Within r2SCAN meta-GGA, zinc-blende BP (element: P) is found to have a mean P 2p3/2 core-level shift due to screening of 0.98 eV.